Calculated properties

* first-order saddle point along the gas-phase abstraction path from RuH₂(PF₃)₄ + CH₃ to RuH(PF₃)₄ + CH₄, on the doublet potential energy surface: ωB97X-D3(BJ) distance between the Ru and H atoms of the bond being broken 1.67 Å, Ru–H Mayer BO (bond being broken) 0.68, length of the forming C–H bond 1.92 Å, BO_Mayer(C–H) of the forming bond 0.18
* gas-phase ligand exchange between RuOF₄ and SiH₂Cl₂ to form RuH(O)F₃ and SiHCl₂F: ωB97X-D3(BJ) (remark: a species has a lower, rearranged form) Ru-H distance (new bond, first product) 1.56 Å, first-product Mayer bond order for the newly created Ru–H bond 0.89, first product's Hirshfeld charge on ruthenium 0.88 e